Simulation summary

r2SCAN meta-GGA gives cubic Sc₃SnC (Pm3̄m) a cell parameter a of 4.523 Å. Experimentally, Sc3SnC (Pm-3m) has a = 4.516 Å (cubic antiperovskite).
DFT (PBEsol) gives rock salt AlN with In on 41.7% of the cation sites (stress-free, one quasi-random Al28In20N48 cell) (remark: not checked against measurements) an a-axis lattice constant of 4.347 Å.
r²SCAN+rVV10 predicts that perovskite SrTiO₃ with 1 Ca substituting for Ti and 1 O vacancy per 8 formula units (lowest-energy config. found, stress = 0, SG P1, pseudocubic a ≤ b ≤ c) (remark: not checked against measurements) has an a-axis lattice constant of 3.908 Å, a cell parameter along the b axis of 3.949 Å, a c-axis length of 3.959 Å, a volume per formula unit of 61.09 Å3, a ⟨B–X–B⟩ angle (B = octahedral cation, X = bridging anion) of 168.1 deg and a greatest deviation of any interaxial angle from 90° of 0.3 deg.
DFT (PBEsol) gives wurtzite GaN with Lu on 33.3% of the cation sites ((0001) film at 0% biaxial strain, one quasi-random Ga32Lu16N48 cell) (remark: not checked against measurements) an a-axis lattice constant of 3.359 Å and a unit-cell parameter c of 5.266 Å.
r2SCAN meta-GGA gives polar orthorhombic (Pca21) Hf0.5Zr0.5O2 with Co on 9.38% of the cation sites and compensating vacancies on 4.69% of the O sites (stress-free, one quasi-random Zr15Hf14Co3O61 cell) (remark: not checked against measurements) an a-axis lattice constant of 5.220 Å, a unit-cell edge b of 5.054 Å and a unit-cell parameter c of 5.079 Å.
DFT-LDA gives anatase TiO2 with 2 B for Ti and 1 O vacancy in 8 formula units (lowest arrangement found, stress-free, space group P1, the ideal anatase cell's axes a ≤ b) (remark: not checked against measurements; the anatase cell is probably only metastable) an a-axis lattice constant of 3.682 Å, a cell parameter along the b axis of 3.786 Å, a c-axis length of 9.403 Å, a volume per formula unit of 32.74 Å3 and a greatest deviation of any interaxial angle from 90° of 2.7 deg.
r2SCAN meta-GGA predicts that cubic Cu (Fm3̄m) (P = 4 GPa, hydrostatic and constant) has a cell parameter a of 3.546 Å. As measured, Cu (fcc, Fm-3m) at ambient pressure has a = 3.61 Å (298 K).
r2SCAN meta-GGA predicts that B-doped wurtzite Al₀.₆₇Sc₀.₃₃N with B on 8.33% of cation sites ((0001) film, equibiaxial strain -3%, one SQS realization, cell contents Al₂₈Sc₁₆B₄N₄₈) (remark: not checked against measurements) has an a-axis lattice constant of 3.150 Å and a unit-cell parameter c of 5.111 Å.